| Crystal | Case | Theory | Remark | Thermochemical threshold at 0 K [eV] |
|---|---|---|---|---|
| gas-phase ion-pair formation e⁻ + AlCl(SMe) → AlCl⁺ + SMe⁻ + e⁻ | - | B2GP-PLYP-D3(BJ)//ωB97X-D3(BJ) | not checked against measurements | 9.21 |
| OH⁻ + VO2 fragmentation channel in DEA to gaseous VO2(OH) | - | ωB97M-V//ωB97X-D3(BJ) | not checked against measurements; unsure, as CCSD(T) disagrees | 2.76 |
| gas-phase dissociative electron attachment e⁻ + MoO2Cl(NEt2) → MoO2Cl + NEt2⁻ | - | PBE0-D3(BJ)//ωB97X-D3(BJ) | not checked against measurements | 3.04 |
| the gas-phase ion-pair formation e⁻ + HfOI → HfI⁺ + O⁻ + e⁻ | - | r2SCAN-D4//ωB97X-D3(BJ) | not checked against measurements | 13.17 |
| electron-impact ion-pair formation from gas-phase IrCl2Br2 giving IrCl2Br⁺ and Br⁻ | - | r2SCAN-D4//ωB97X-D3(BJ) | not checked against measurements; a ground state's spin is unsure | 7.76 |
| gas-phase dissociative electron attachment e⁻ + nOctSH → CH2CH2CH2CH2CH2CH2SH + C2H5⁻ | parent molecule: 1-octanethiol | ωB97M-V//ωB97X-D3(BJ) | not checked against measurements | 3.98 |
| gas-phase dissociative ionization e⁻ + HfCp(OMe)2 → Hf(OMe)2 + Cp⁺ + 2 e⁻ | - | B2GP-PLYP-D3(BJ)//ωB97X-D3(BJ) | not checked against measurements | 12.41 |
| gas-phase dissociative electron attachment e⁻ + GaMe3(NMe3) → GaMe3⁻ + NMe3 | - | B2GP-PLYP-D3(BJ)//ωB97X-D3(BJ) | not checked against measurements | 1.13 |
| gas-phase dissociative ionization e⁻ + PdCpF → PdCp + F⁺ + 2 e⁻ | - | ωB97M-V//ωB97X-D3(BJ) | not checked against measurements; a ground state's spin is unsure; a structure keeps a stray imaginary mode | 21.01 |
| gas-phase ion-pair formation e⁻ + Hf(OMe)4(PH3) → Hf(OMe)3(PH3)⁺ + OCH3⁻ + e⁻ | - | ωB97M-V//ωB97X-D3(BJ) | not checked against measurements | 8.02 |
| the gas-phase dissociative electron attachment e⁻ + AsOBr2 → AsOBr + Br⁻ | - | PBE0-D3(BJ)//ωB97X-D3(BJ) | not checked against measurements | -2.22 |
| gas-phase reaction e + AlH2(OH2) → H2O⁺ + AlH2 + 2e | - | r2SCAN-D4//ωB97X-D3(BJ) | not checked against measurements | 13.02 |